Simulation summary

Within r2SCAN with HSE06 band edges, the Cr<sub>i</sub> defect in zinc blende CdS (F-43m) (remark: a lower state may be missing; less sure for a partly filled d or f shell) is found to have an E(+2/+1) - E<sub>VBM</sub> of 1.05 eV and an E<sub>CBM</sub> - E(+2/+1) of 1.05 eV.

Within LC-ωPBE-D3(BJ)/SMD//B3LYP-D4, the cleavage of the Si–O bond in the Sn silicate model cluster Si(OH)<sub>3</sub>-OSn(OH)<sub>3</sub> by aqueous HF in the presence of H<sub>3</sub>O⁺ (3 further explicit waters, etchant at 1 mol/L, its parts already together, associative path) (remark: this method missed its lab check; includes the metal's uptake of water; the metal may hold too few waters; forms with a further bridge, which can be much lower, were left out) is found to have a G(reactant complex) − G(separated reactants) at 25 °C of -63.9 kJ mol⁻¹, a free energy of TS1 (Si–F formation with H transfer) relative to the isolated reactants at 25 °C of -17.4 kJ mol⁻¹, a G<sub>rel</sub> of the 1st intermediate (adduct, T = 25 °C, referenced to separated reactants) of -31.8 kJ mol⁻¹, a relative Gibbs energy of TS2 (2 H transfers, 25 °C, separated reactants = 0) of -24.1 kJ mol⁻¹, a Gibbs free energy of the second intermediate (adduct) relative to the separated reactants at 25 °C of -50.8 kJ mol⁻¹ and a Gibbs free energy change from the isolated reactants to transition state 3 (silicon–oxygen bond scission) at 25 °C of -30.4 kJ mol⁻¹.

Within binary-encounter-Bethe (BEB) theory on Hartree-Fock orbitals with an ωB97M-V threshold, gaseous La(tBu)Cl2 (name: (tert-butyl)dichlorolanthanum) (remark: not checked against measurements; Hartree-Fock's electronic state may differ from DFT's) is found to have a total ionization cross section at an incident electron energy of 50 eV of 21.2 Å², a total ionization cross section at an incident electron energy of 70 eV of 22.2 Å², a total ionization cross section at an incident electron energy of 100 eV of 21.4 Å², a total ionization cross section at an incident electron energy of 200 eV of 16.6 Å², a total ionization cross section at an incident electron energy of 500 eV of 9.59 Å² and a total ionization cross section at an incident electron energy of 1000 eV of 5.77 Å².

The reaction Al(HCOO)* + F* + HCOOH(g) → Al(HCOO)2* + HF(g) at a top Al atom (originally bonded to 5 F) on α-AlF<sub>3</sub>(01-12) at its fivefold-coordinated site (1.92 nm² cell) was studied in r2SCAN+rVV10 (remark: not checked against measurements; a state may be metastable), where its reaction energy of ligand uptake equals 0.10 eV.

The [001]-oriented step edge on the (110) face of AlRu (Pm-3m) (unreconstructed, one layer high, from the vicinal (430) surface with terraces 14.7 Å wide, second lowest-energy edge termination in PBEsol at midway chemical potentials, whose least coordinated atom is Ru with 8 neighbours, with 0.5 fewer Al atoms per period than the crystal and its terraces would have) was studied in LDA on rescaled PBEsol geometries (remark: the same calculation in r2SCAN+rVV10 missed its lab check; the unreconstructed terrace may be unstable against steps), where its step formation energy per period at chemical potentials midway between the elemental limits equals 1375 meV, its E<sub>step</sub> per unit length (μ midway between the pure-element limits) equals 464.2 meV/Å, its E<sub>step</sub> per period (Ru-rich, μ_Ru = μ of pure Ru) equals 1060 meV and its E<sub>step</sub> per period (Al-rich, μ_Al = μ of pure Al) equals 1689 meV.

Within HSE06-D3(BJ)//r2SCAN+rVV10 with a ωB97M-V cluster correction, the reaction GeH3* + H* → GeH2* + H2(g) (elimination from an adsorbed fragment; the group's H leaves with the other site's H) at neighbouring atoms of two dimers in one row (Ge-GeH3 and Ge-H) on otherwise H-saturated Ge(001)(2×1) (2.56 nm² cell) (remark: not checked against measurements; no saddle was found) is found to have an energy barrier of 2.29 eV.

N-doped Ti(0001) (one substitutional dopant, site 2.2 Å below the surface) (N relaxes off the site) was studied in rev-vdW-DF2 (remark: this method missed its lab check on pure metals; magnetic, but relaxed without spin; metastable, as a structure with a displaced host atom lies over 1 eV lower), where its substitutional impurity formation energy (μ_N set by gaseous NH<sub>3</sub> minus 3/2 H<sub>2</sub>, μ_Ti by bulk solid Ti) equals -0.68 eV and its ΔE<sub>seg</sub> (this site minus the equivalent site at 4.5 Å depth) equals -0.06 eV.

Within optB88-vdW//rev-vdW-DF2, the reaction MoCp2* → Mo(Cp)* + (Cp)* on Mo(321) (remark: this method puts whole depositions too far uphill) is found to have a Δ<sub>r</sub>E for separately adsorbed species of -0.51 eV.

Within ωB97M-V//ωB97X-D3(BJ), gaseous Rh(CO)3(NO) (name: tricarbonyl(nitrosyl)rhodium) (remark: not checked against measurements; the double hybrid and the other functionals disagree) is found to have a vertical ionisation energy (VIE) of 8.70 eV and an EA_ad of 1.54 eV.

Within PBEsol on HSE06 geometries, the C<sub>O</sub> defect in tetragonal rutile SnO<sub>2</sub> (charge -1, spin 1/2, about C2v symmetry, nucleus: Sn with 6 O at 2.03 to 2.07 Å, 4.85 Å from the atom with the most spin, mean of 4 alike) (remark: rough, as it's sensitive to the k-mesh; the isotropic part lacks core polarization) is found to have an isotropic component of the tin-119 hyperfine tensor of -39.0 MHz and an axial component b of the tin-119 hyperfine tensor (A∥ = A<sub>iso</sub> + 2b) of -1.84 MHz.

Within r²SCAN, an O atom (bonded to 2 In and 2 Ga; 3.89 Å from the defect) at interstitial H (charge -1; as a hydroxyl; nearest metals Ga at 2.3 Å, In at 2.6 Å, Ga at 2.7 Å, In at 3.0 Å and Ga at 3.5 Å) in amorphous oxide of In and Ga in the atomic ratio 2:1 (remark: not checked against measurements; a learned potential made the glass; it may ionize in a larger cell; metals trap two of the electrons, and in HSE06 such forms are almost never as stable as charge +1; includes a lasting rearrangement of the glass; without the cell's charged background, about 0.2 eV higher per unit of positive charge; with the core hole its sign may differ) is found to have an initial-state oxygen 1s core-electron binding energy minus its mean value in the film without defects of 0.37 eV and a defect-induced initial-state shift in the O 1s binding energy of the same atom of 0.13 eV.

Interstitial Pt in GeSi3 (P-4m2) (an ordered alloy) was studied in DD-RSH-CAM (remark: a lower state may be missing; a further charge may be stable; this method missed its lab check), where its only thermodynamically stable charge state equals 0.00 e.